β-Si3N4(0001) with 6.0 OH and 6.0 NH per nm², reaction O-H* + WF6 → O-WF5* + HF (first ligand exchange), 1.50 nm² cell / r²SCAN+rVV10 / μ_z(TS) − μ_z(initial surface) per cell with z pointing out of the surface 0.03 e Å / outward dipole of the supercell after the reaction and removal of any gaseous by-product, minus that of the pre-reaction surface -0.13 e Å
(2×1)-reconstructed Si0.5Ge0.5(100) surface with each dimer atom terminated by one fluorine atom, etch step F2(g) → F (on a further Si) + F (on the site's neighbour Ge and a further Ge), with the surface's Ge-Ge parted (the first reaction of F2 near the Si-Ge back bond of (*Ge)2(*GeF)SiF), at a site with one Si that starts bonded to F at 1.59, Ge at 2.38, Ge at 2.39 and Ge at 2.46 Å, 1.22 nm² cell / r²SCAN+rVV10 (remark: one random arrangement of the alloy) / change in the slab's outward dipole per simulation cell on going from the unreacted surface to the saddle point -0.02 e Å / Hirshfeld charge of the reacting Si in the TS 0.21 e / outward dipole moment of the cell with the products adsorbed, relative to the unreacted surface -0.03 e Å
Si(100)-(2×1), with one H on each dimer atom, etch step H2O2(g) → H2O (near the surface, with no covalent bond to it) + O (on the site's neighbour Si and a further Si), with the surface's Si-Si parted (the first reaction of H2O2 near the C-Si back bond of (*Si)2(*SiH)CH; C in place of the reacting Si atom), 1.18 nm² cell / r²SCAN+rVV10 / change in the slab's outward dipole per simulation cell on going from the unreacted surface to the saddle point 0.16 e Å / Hirshfeld charge of the reacting Si in the TS 0.13 e / Hirshfeld charge of the reacting C in the TS -0.26 e / outward dipole moment of the cell with the products adsorbed, relative to the unreacted surface -0.01 e Å
α-cristobalite SiO2(101) at a single-silanol coverage of 4.9 groups/nm², etch step (*CH2)(*O)2SiF + CH3F(g) → (*CH2)(*O)SiF2 + *OCH3 (CH3F breaking the Si-O back bond; CH2 in place of one of the site's O neighbours), 1.63 nm² cell / r²SCAN+rVV10 / outward dipole moment of the cell with the products adsorbed, relative to the unreacted surface 0.07 e Å
Ge(111), with one H on each top Ge atom, etch step (*Ge)SiHF2 → *GeF + SiHF(g) (SiHF leaving), 1.25 nm² cell / r²SCAN+rVV10 / Δμ_⊥ per cell (outward positive, post-step minus pre-step surface, any gas product gone) -0.07 e Å
a-Al2O3 with F at an areal density of 7.2 × 10¹⁴ cm⁻², etch step *AlF + *O + HF(g) + H2O(g) → *AlF-F + *O-H + H2O(g) (HF splitting its H-F bond over AlF and O, with H2O as the proton's relay), at a site with one Al that starts bonded to F at 1.78, O at 1.80, O at 1.88, O at 1.88 and O at 1.88 Å, 1.11 nm² cell / r²SCAN+rVV10 (remark: one patch of a glass that a learned potential made; one site of one small amorphous model; the saddle covers only a later part of the step; the surface is metastable, as it has a lower form) / change in the slab's outward dipole per simulation cell on going from the unreacted surface to the saddle point 0.33 e Å
hydroxylated monoclinic HfO2(001), with 7.6 bridging OH per nm², reaction O-H* + O-BCl2* → (O)2BCl* + HCl (later ligand exchange; following O-H* + BCl3 → O-BCl2* + HCl; the grafted B is bonded to two O of the surface), 1.06 nm² cell / r²SCAN+rVV10 (remark: the saddle covers only part of the step) / μ_z(TS) − μ_z(initial surface) per cell with z pointing out of the surface -0.08 e Å